hexagonal La2O2CN2 (P63/mmc) / r2SCAN / field gradient Vzz (La): 8.15 ×10²¹ V/m² / field gradient's asymmetry (La): 0.00 / quadrupole coupling size (La): 40.6 MHz / highest NQR line (La): 8.70 MHz / field gradient Vzz (C): -4.06 ×10²¹ V/m² / field gradient's asymmetry (C): 0.00
orthorhombic SnRh2Sr2 (Fdd2) / r2SCAN / field gradient Vzz (Sr): -7.03 ×10²¹ V/m² / field gradient's asymmetry (Sr): 0.74 / quadrupole coupling size (Sr): 51.9 MHz / highest NQR line (Sr): 8.25 MHz / field gradient Vzz (Rh): -9.00 ×10²¹ V/m² / field gradient's asymmetry (Rh): 0.24
rhombohedral C3H18N3Na3O9S3 (R-3) / r2SCAN+rVV10 / field gradient Vzz (Na): 0.55 ×10²¹ V/m² / field gradient's asymmetry (Na): 0.76 / quadrupole coupling size (Na): 1.37 MHz / highest NQR line (Na): 0.750 MHz / field gradient Vzz (C): 3.13 ×10²¹ V/m² / field gradient's asymmetry (C): 0.21
orthorhombic Ir3Rh2La2B4 (Fmmm) / r2SCAN / field gradient Vzz (B): 0.51 ×10²¹ V/m² / field gradient's asymmetry (B): 0.80 / quadrupole coupling size (B): 0.504 MHz / highest NQR line (B): 0.278 MHz
monoclinic GaRh2Ca8 (Cm) / r2SCAN / field gradient Vzz (Rh): -2.78 ×10²¹ V/m² / field gradient's asymmetry (Rh): 0.26 / field gradient Vzz (Ga): 1.19 ×10²¹ V/m² / field gradient's asymmetry (Ga): 0.99 / quadrupole coupling size (Ga): 4.93 MHz / highest NQR line (Ga): 2.84 MHz
monoclinic AlInBa (C2/m) / r2SCAN / field gradient Vzz (Ba): 7.48 ×10²¹ V/m² / field gradient's asymmetry (Ba): 0.33 / quadrupole coupling size (Ba): 42.7 MHz / highest NQR line (Ba): 21.7 MHz / field gradient Vzz (In): 2.60 ×10²¹ V/m² / field gradient's asymmetry (In): 0.82
monoclinic C11H14ClNOS (P21) / r2SCAN+rVV10 / field gradient Vzz (O): 13.5 ×10²¹ V/m² / field gradient's asymmetry (O): 0.37 / quadrupole coupling size (O): 8.38 MHz / highest NQR line (O): 2.45 MHz / field gradient Vzz (N): -7.41 ×10²¹ V/m² / field gradient's asymmetry (N): 0.26
La15In4Ga (P4/mmm) / r2SCAN / field gradient Vzz (Ga): -1.07 ×10²¹ V/m² / field gradient's asymmetry (Ga): 0.00 / quadrupole coupling size (Ga): 4.42 MHz / highest NQR line (Ga): 2.21 MHz
Ca2Au2In3 (C2/m) / r2SCAN / field gradient Vzz (Ca): -1.06 ×10²¹ V/m² / field gradient's asymmetry (Ca): 0.97 / quadrupole coupling size (Ca): 1.05 MHz / highest NQR line (Ca): 0.202 MHz
triclinic C12H32Cl2MgN4O6 (P-1) / r2SCAN+rVV10 / field gradient Vzz (Mg): 0.54 ×10²¹ V/m² / field gradient's asymmetry (Mg): 0.86 / quadrupole coupling size (Mg): 2.59 MHz / highest NQR line (Mg): 0.701 MHz / field gradient Vzz (Cl): -2.40 ×10²¹ V/m² / field gradient's asymmetry (Cl): 0.59
tetragonal Co4YLaB4 (P4/mmm) / r2SCAN / field gradient Vzz (La): -24.6 ×10²¹ V/m² / field gradient's asymmetry (La): 0.00 / quadrupole coupling size (La): 122 MHz / highest NQR line (La): 26.2 MHz / field gradient Vzz (Y): -9.85 ×10²¹ V/m² / field gradient's asymmetry (Y): 0.00
monoclinic InZn2Cu (P21/m) / r2SCAN / field gradient Vzz (Cu): -1.15 ×10²¹ V/m² / field gradient's asymmetry (Cu): 0.88 / quadrupole coupling size (Cu): 6.09 MHz / highest NQR line (Cu): 3.41 MHz / field gradient Vzz (Zn): 2.50 ×10²¹ V/m² / field gradient's asymmetry (Zn): 0.78
tetragonal ScSrB12 (P4/mmm) / r2SCAN / field gradient Vzz (Sr): 0.22 ×10²¹ V/m² / field gradient's asymmetry (Sr): 0.00 / quadrupole coupling size (Sr): 1.60 MHz / highest NQR line (Sr): 0.267 MHz / field gradient Vzz (Sc): -0.07 ×10²¹ V/m² / field gradient's asymmetry (Sc): 0.00
ScFe8Al3 (P3m1) / r2SCAN / field gradient Vzz (Sc): -0.45 ×10²¹ V/m² / field gradient's asymmetry (Sc): 0.00 / quadrupole coupling size (Sc): 2.38 MHz / highest NQR line (Sc): 0.510 MHz
monoclinic NpIn2CoO8 (C2/m) / r2SCAN+U / field gradient Vzz (Co): -8.68 ×10²¹ V/m² / field gradient's asymmetry (Co): 0.39 / quadrupole coupling size (Co): 88.2 MHz / highest NQR line (Co): 18.6 MHz / field gradient Vzz (In): 8.47 ×10²¹ V/m² / field gradient's asymmetry (In): 0.65
hexagonal Al3In2RhLa3 (P-62m) / r2SCAN / field gradient Vzz (In): -17.2 ×10²¹ V/m² / field gradient's asymmetry (In): 0.00 / quadrupole coupling size (In): 322 MHz / highest NQR line (In): 53.6 MHz / field gradient Vzz (Al): -1.43 ×10²¹ V/m² / field gradient's asymmetry (Al): 0.55